First-principles data

[r2SCAN-D4//PBE0-D3(BJ)] gas-phase reaction Zr(iBu)(NMe2)3 → ZrH(NMe2)3 + Me2C=CH2 (remark: not checked against measurements): enthalpy change of the reaction at 298 K = 99.9 kJ/mol
[harmonic transition-state theory on r2SCAN+rVV10//rev-vdW-DF2] the reaction H2* + Cl* → HCl* + H* on Si-terminated PtSi(011) (axes b < a < c) (remark: the same calculation in rev-vdW-DF2 missed its lab check on barriers): log10 of the forward reaction rate per site in s⁻¹ at unit coverages and 200 °C = -1.2, log10 of the forward reaction rate per site in s⁻¹ at unit coverages and 300 °C = 0.6, log10 of the forward reaction rate per site in s⁻¹ at unit coverages and 400 °C = 1.9, log10 of the reverse rate constant in s⁻¹ at 300 °C, per site at unit coverages = 8.7
[r2SCAN+rVV10] boron-doped amorphous silica (4 B per 15 Si, Si30B8O72 supercell), one Ar atom, bottleneck of one simulation box, ring composition Si7B3O10, nearest atom of the unperturbed glass 2.34 Å from the center, minimum guest–host separation r(Ar···B) = 2.71 Å (remark: the glass is a bond-switching model): diffusion jump length λ = 5.0 Å, net displacement of the most displaced host atom in the barrier-crossing event = 0.2 Å, Em of that single hop from its higher-energy site (coarser settings) = 0.50 eV, hopping barrier for that one jump from its deeper minimum, using coarser settings = 0.68 eV
[PBEsol] CoSi2, densely packed step exposing a triangular microfacet (step B) on the (111) facet, fluorite structure, unreconstructed, terrace ending in a whole Si-Co-Si layer, one layer high, from the vicinal (110) surface with terraces 4.3 Å wide, second lowest-energy edge termination in PBEsol at midway chemical potentials, whose least coordinated atom is Si with 3 neighbours, with 1 more Si atom per period than the crystal and its terraces would have, for the Co atom with 7 neighbours within 2.76 Å: outward relaxation perpendicular to the vicinal surface relative to the bulk-terminated position = 0.10 Å, average bond length change relative to bulk = 1.7 %, occupied d-band center relative to the Fermi level = -2.19 eV
[r2SCAN+rVV10] ZrO2 in the polar orthorhombic Pca2_1 structure with La replacing 12.5% and Si replacing 6.25% of the cations, charge-balanced by vacancies on 3.12% of the O sites, unstressed, disorder represented by a single Zr26La4Si2O62 quasirandom cell (remark: not checked against measurements; the polar phase is strongly distorted): calculated electronic band gap (counting any defect levels) = 4.13 eV
[PBEsol ΔSCF on r2SCAN geometries] O-enriched TiN(001)/monoclinic HfO2(010)/TiN(001) heterostructure (O excess of 7.5 nm⁻²), O atom (bonded to 2 Ti at 1.87 to 1.98 Å and 1 Hf at 2.03 Å; 1.6 Å into the monoclinic HfO2(010) from the electrode's outer plane) in a stack (remark: atoms' shifts narrowly missed their lab check; one small model of the interface; the shift's zero is unsure by a few tenths of an eV): core-level shift (CLS) of O 1s from its mean binding energy in (010)-oriented monoclinic HfO2 between 3 and 5.5 Å from the metal = -0.75 eV, initial-state term of the O 1s XPS chemical shift, measured from the mean peak position in monoclinic HfO2(010) at a distance of 3 to 5.5 Å from the metal = -0.08 eV, O 1s final-state shift in BE vs. the average 3–5.5 Å from the metal in m-HfO2(010) = -0.67 eV
[r2SCAN on r2SCAN+rVV10 geometries] pristine ruthenium (0001) substrate, C atom (bonded to 3 H and C; one of 3 alike) of intact adsorbed tBuCOOH, surface concentration Γ = 0.99 nm⁻²: ground-state Bader charge of C = -0.03 e, highest minus lowest initial-state C 1s core-level shift (CLS) among like atoms = 0.22 eV
[a collision-limit estimate on ωB97M-V//PBE0-D3(BJ)] gas-phase reaction Al(nPr)3 → Al(nPr)2 + nPr (remark: not checked against measurements): common logarithm of an upper bound on the high-pressure-limit rate constant in s⁻¹ at 200 °C = -16.3, common logarithm of an upper bound on the high-pressure-limit rate constant in s⁻¹ at 300 °C = -9.7, common logarithm of an upper bound on the high-pressure-limit rate constant in s⁻¹ at 400 °C = -5.1
[r2SCAN+rVV10 on rescaled rev-vdW-DF2 geometries] subsurface interstitial N under the Rh(100) surface, 1.7 N atoms/nm², most stable site 2.15 to 4.3 Å deep (remark: the same calculation in rev-vdW-DF2 missed its lab check on pure metals): incorporation energy of N with μ_N = E(NH3) − 3/2 E(H2) (gas-phase molecules, negative when exothermic) = 2.59 eV, energy relative to adsorbed N = 2.27 eV
[r2SCAN] polar orthorhombic (Pca21) ZrO2 with Sn on 6.25% of the cation sites and uncompensated vacancies on 1.56% of the O sites, stress-free, one quasi-random Zr30Sn2O63 cell (remark: not checked against measurements): mean static dielectric constant at fixed strain = 26.5, mean high-frequency relative permittivity = 5.11, static dielectric constant along the long a axis at fixed strain = 22.0, κ along b (static, fixed strain) = 27.9, clamped static relative permittivity along the polar axis c = 29.5
[LAK on r2SCAN geometries] amorphous In-Ga-Zn-O (In:Ga:Zn = 1:3:6), O atom (bonded to 1 Ga and 2 Zn at 1.79 to 1.97 Å) (the lower in coupling of 2 such), sample 2, generated by quenching, no defect introduced (remark: such values missed their lab check; a learned potential made the glass): oxygen-17 quadrupolar coupling C_Q = -4.83 MHz
[r2SCAN] an O vacancy near the interface of amorphous Al2O3 on amorphous InGaZn4O7, 4.1 Å into the amorphous Al2O3 from interface 1, at a site bonded to 3 Al (remark: one site in one model; one charge is only metastable; not converged with the cell's size; the same calculation in HSE06 missed its lab check): ε(+1/0) − E_VBM, a-InGaZn4O7 = 2.13 eV
[B2GP-PLYP-D3(BJ)//ωB97X-D3(BJ)] gaseous Li(OH), name: hydroxolithium (remark: not checked against measurements; more diffuse functions might bind the anion more): adiabatic electron affinity (AEA) = 0.22 eV, VDE (anion) = 0.21 eV
[PBE0-D3(BJ)//ωB97X-D3(BJ)] gaseous Rh(O2CH)2⁺, singlet, cation of: bis(formato)rhodium (remark: a ground state's spin is unsure): S–T gap E_triplet − E_singlet (without ZPVE) = -0.14 eV
[r2SCAN with HSE06 band edges] ZnInGaO4 (space group R3m), hafnium on the indium site (Hf_{In}), using elemental reference phases for the atomic chemical potentials (remark: not checked against measurements): formation energy with the Fermi level at midgap = -6.05 eV, favoured charge state with the Fermi energy at the middle of the band gap = 1 e
[PBE0-D3(BJ)//ωB97X-D3(BJ)] the gas-phase dissociation RuOCl4 → RuOCl3 + Cl (remark: not checked against measurements): 0 K bond dissociation energy = 1.51 eV
[r2SCAN] hexagonal La2O3 (space group P-3m1), oxygen self-interstitial paired with silicon on the lanthanum site (O_{i}–Si_{La}), most stable geometry for each charge state (remark: not checked against measurements): relaxation volume in charge state +2 with the Fermi level at the valence band maximum = 8.2 Å³, relaxation volume at charge +2, Fermi level at the bottom of the conduction band = 8.8 Å³
[ωB97M-V/SMD//B3LYP-D4] the aqueous cleavage of the Si-C bond of Si(OSiH3)3-CH3 (a cluster model of a low-k organosilicate) by OH⁻, 3 further explicit waters, etchant at 1 mol/L, associative path (remark: this method missed its lab check; B3LYP-D4 and ωB97M-V disagree, so the saddle may be misplaced): ΔE‡_elec(gas) contribution to ΔG‡ (25 °C) = -21.2 kJ/mol, solvation contribution to the Gibbs free energy of activation (implicit solvent, 25 °C) = 83.0 kJ/mol, contribution of the zero-point energy change to the free energy of activation at 25 °C = 9.6 kJ/mol, thermal enthalpy contribution to the Gibbs free energy of activation at 25 °C = -4.0 kJ/mol, contribution of the entropy of activation to ΔG‡ at 25 °C (−TΔS‡) = 66.4 kJ/mol
[rev-vdW-DF2 on r2SCAN+rVV10 geometries] Sr adatom on free-standing graphene with a divacancy having 4 edge C atoms substituted by O (remark: not checked against measurements; the highest hop lies on one face, not in the crossing): barrier to cross the sheet from its landing position = 1.49 eV
[PBEsol] S substituting for Co at the coincidence interface of B20 CoSi(001) with Ta-terminated WC-type TaN(0001), one solute atom per 1.54 nm², matched at 8:21 surface cells, rotated by 0°, TaN strained by -0.5% and -1.5% (remark: the same calculation in r2SCAN missed its lab check; an idealized interface, with no sites tried inside the TaN; the interface was relaxed in a higher electronic state; a lower, rearranged form on a fracture surface isn't counted; the conductor would break within itself first): free-surface minus interface segregation energy per solute atom (Rice-Wang, negative = embrittling), with the solute on the CoSi fracture surface = -1.85 eV
[r2SCAN + T-matrix and Boltzmann transport] diamond (C), iron interstitial (Fe_{i}), charge state +1, 1 unpaired electron, free-carrier scattering neglected (remark: this method missed its lab check on dopants that give free carriers; leaves out scattering by the defect's spin or reorientation): critical defect concentration for a 10% drop in κL at 300 K = 8.6e+17 per cm³, critical defect concentration for a 50% drop in κL at 300 K = 1.1e+19 per cm³
[rev-vdW-DF2] sublimation Al2(dmae)2Cl4(s) → Al2(dmae)2Cl4(g), molecular solid in P21/c, primitive cell of 2 formula units, assumed to pack like the corresponding gallium compound (remark: this method missed its lab check on differences between like compounds): zero-point energy change on sublimation = -2.1 kJ/mol
[scalar-relativistic MP2] isolated neutral Fe–Br diatomic system, lowest-lying state found, measured from the free-atom dissociation limit (remark: not checked against measurements): two-body interaction energy at 0.4 Å separation = 2845.0 eV, two-body interaction energy at 0.45 Å separation = 2003.1 eV, two-body interaction energy at 0.5 Å separation = 1460.4 eV, two-body interaction energy at 0.6 Å separation = 825.9 eV, two-body interaction energy at 0.7 Å separation = 485.0 eV, two-body interaction energy at 0.8 Å separation = 289.3 eV
[r2SCAN+rVV10] bare Mo(110), reaction WCl4* → WCl3* + Cl* (further dissociation; following WCl5 → WCl4* + Cl*; the grafted W is bonded to four Mo of the surface), 1.12 nm² cell: QTAIM (Bader) charge of the reacting W atom at the transition state = 0.73 e, QTAIM (Bader) charge of the reacting Cl atom at the transition state = -0.64 e
[PBE0-D3(BJ)//ωB97X-D3(BJ)] the reactant complex of the gas-phase oxidative addition Pt(CH3)2 + N2H4 → Pt(CH3)2(NH2)2, singlet (remark: not checked against measurements): enthalpy minus the summed enthalpies of the isolated reactants, all at 298 K = -99.2 kJ/mol
[RPBE//r2SCAN+rVV10] 4H-SiC(0001), with one H on each top Si atom, after replacing 1.0 H per nm² by F, reaction H(surface) + 1/2 F2(g) → F(surface) + 1/2 H2(g), 0.98 nm^2 surface supercell (remark: r2SCAN+rVV10 missed its lab check on metals; on the hexagonally stacked one of this polytype's two terraces): mean reaction energy between zero coverage and this coverage = -3.82 eV
[rev-vdW-DF2//r2SCAN+rVV10] clean TiN (100) facet, bis(cyclopentadienyl)ruthenium adsorbed on a full inhibitor layer of acetic acid (bound by AcOH → C2H3O2* + ½ H2; 5.6 per nm²), simulation cell cross-section 1.78 nm² (remark: not checked against measurements): adsorption energy for molecular (undissociated) adsorption, negative if favourable = -0.41 eV
[transition-state theory on r2SCAN+rVV10] non-crystalline AlF3, ligand transfer F* + HCl → Cl* + HF, which hands Cl to a top Al atom (originally bonded to 5 F), 1.39 nm^2 surface supercell (remark: this method missed its lab check on barriers; a higher saddle may lie on the way; one site of one small amorphous model; the barrier may be largely the molecule's release from another site; the products lie above the transition state): log10(rate/s⁻¹) per free site, from the gas at 1 Torr and 150 °C = 1.1, log10(rate/s⁻¹) per free site, from the gas at 1 Torr and 250 °C = 1.4, log10(rate/s⁻¹) per free site, from the gas at 1 Torr and 350 °C = 1.6, log10 of the rate constant (s⁻¹) from the adsorbed state at 150 °C = 2.1, log10 of the rate constant (s⁻¹) from the adsorbed state at 250 °C = 4.2, log10 of the rate constant (s⁻¹) from the adsorbed state at 350 °C = 5.6
[ωB97M-V//ωB97X-D3(BJ)] the reactant complex of the gas-phase protolysis IrCl(CO)3 + HCOOH → Ir(HCOO)(CO)3 + HCl, singlet (remark: not checked against measurements): enthalpy minus the summed enthalpies of the isolated reactants, all at 298 K = -33.5 kJ/mol
[RPBE + dilute-defect thermodynamics] ZrSi (space group Cmcm), Zr vacancy (remark: not checked against measurements): low-temperature effective formation energy at exact stoichiometry = 2.09 eV
[HSE06] O vacancy holding two H in amorphous In-Zn oxide (In:Zn = 1:5), average over sites, Fermi energy at the conduction band bottom, with respect to ½O2 and ½H2 (remark: a learned potential made the glass; not checked against measurements): energy required to form the defect in charge state +2 = 2.22 eV, energy required to form the defect in charge state 0 = 3.30 eV
[rev-vdW-DF2] the reaction MoO(NH2)Cl3* → MoO(HCl)(NH)Cl2* on Mo/N-terminated β-Mo2N(001) (remark: this method puts whole depositions too far uphill): reaction energy at infinite separation of the adsorbed species = 1.39 eV